Calculated properties

- Zr2N2Te (P63/mmc): PET-MAD-S 1.6 (machine-learned potential) (remark: without LO-TO splitting) highest zone-center phonon frequency 602 cm-1
- orthorhombic SnBa3S4 (Pmm2), external pressure of 6 GPa: HSE06 volume 26.8 Å³/atom
- Sn5GeSi4C2 (Cm), -1% biaxial strain in the (001) plane: PBEsol volume 21.2 Å³/atom
- trigonal V2TiBaO8 (P-3m1), same cell size and shape as BaHfV2O8: PBEsol theoretical band gap 2.23 eV
- tetragonal Cu8PtNi (P4/m): PBEsol longitudinal speed of sound in a polycrystal 4.957 km/s, transverse speed of sound in a polycrystal 2.375 km/s, elastic Debye temperature 350.9 K
- orthorhombic AlSBr (Pmn2_1): rVV10 lowest optical phonon at the zone centre (negative if imaginary) 47.03 cm⁻¹
- monoclinic HfSnSi2O8 (P2/m), same cell size and shape as SnGeSi2O8: r2SCAN mean distance to the nearest neighbour 1.790 Å, mean distance from the Hf site to its 6 nearest neighbours 2.002 Å
- trigonal BeMgPH (P3m1): PBEsol lowest optical phonon at the zone centre (negative if imaginary) 175.1 cm⁻¹
- orthorhombic Pt3SrO6 (Cmmm): r2SCAN (remark: without LO-TO splitting) highest zone-center phonon frequency 671 cm-1
- Zn5S3Se2 (I-4m2): HSE06 theoretical smallest direct gap 2.834 eV
- cubic SnCuPtMg (F-43m): optPBE-vdW density of states within about 0.2 eV of the Fermi level 0.283 states/eV per atom, mean Fermi velocity 9.767 10⁵ m/s, elastic constant C11 99.17 GPa, elastic constant C12 100.6 GPa, elastic constant C44 47.76 GPa
- AuZn5 (P-62m): r2SCAN (remark: without LO-TO splitting) highest zone-center phonon frequency 205 cm-1
- trigonal Al2Mg2Te4Se (P-3m1), uniaxial [1-100] strain of -0.5%: ωB97X theoretical smallest direct gap 6.113 eV
- rhombohedral SnMgBr6 (R-3), (0001)-plane biaxial strain: +3%, cell clamped out of plane: r2SCAN static dielectric constant 12.8
- rhombohedral ordered Sc0.5In0.5N (R3m): PBEsol bulk modulus 142 GPa
- monoclinic Ga4In2AsP3Sb2 (C2): PBEsol lowest optical phonon at the zone centre (negative if imaginary) 42.55 cm⁻¹